DFT results

crystal  space group  case  theory  remark  result
amorphous SiO2 surface with a coverage of 4.1 OH/nm²  -  etch step (*O)SiF3 + CH3F(g) → *OCH3 + SiF4(g) (CH3F breaking the last Si-O back bond; once the site has reacted with 2 HF), at the Si atom initially coordinated to three F at 1.56, 1.57 and 1.57 Å and one O at 1.60 Å, breaking the 1.60 Å bond, 1.45 nm² supercell  r²SCAN+rVV10  one patch of a glass that a learned potential made; one site of one small amorphous model; the surface is metastable, as it has a lower form  highest occupied level of the slab (before the step, relative to vacuum) -8.19 eV; lowest unoccupied level of the slab (before the step, relative to vacuum) -1.76 eV; change in the cell's outward dipole (at the transition state, from the surface before the step) -0.17 e Å
Pt  Fm-3m  Bi_Pt at the ISF on the (111) plane  r2SCAN  -  Bader charge of Bi (on the site nearest the fault plane) 1.05 e; distance from Bi to its nearest atom (on the site nearest the fault plane) 2.84 Å; Bader charge of Bi (far from the fault) 1.07 e; distance from Bi to its nearest atom (far from the fault) 2.827 Å; relaxation volume (far from the fault) 8.3 Å³